Simulation summary

Ti5In3 [Cmmm] by GGA-PBEsol => volume 18.0 Å³ per atom
Nb4Mo3Ni2 [P-3m1], -1.5% strain applied along the [1-100] axis by GGA-PBEsol => volume 15.3 Å³ per atom
LiUFe4As4 [Cmmm] by GGA-PBEsol => volume 14.8 Å³ per atom
Sc5P4S [I4/mmm], at 9 GPa by PET-OMAD-S (machine-learned potential) => volume 16.5 Å³ per atom